We ran HSE06 on r²SCAN geometries on R3m-phase InGaZnO4 doped on the Zn site at Sb/(Sb + Zn) = 11.1 at.% (1.4×10²¹ Sb atoms/cm³) (non-SOC calculation, crystal with distinct Ga and Zn layers, ordered array of charge-neutral dopants, local symmetry Cs, undoped lattice constants from r2SCAN) (remark: not checked against measurements) and found that its theoretical band gap Eg of the undoped host is 2.995 eV.

When O-doped 4H-SiC (P6₃mc, 3.0×10²¹ cm⁻³, 6.25% of C sites substituted) (dopants neutral and periodically repeated, site with 4 Si nearest neighbours (hexagonal), cell held at the undoped r2SCAN lattice, Wyckoff site symmetry m, SOC off) is calculated with HSE06 on r²SCAN geometries (remark: not checked against measurements), the theoretical band gap Eg of the undoped host is 3.137 eV.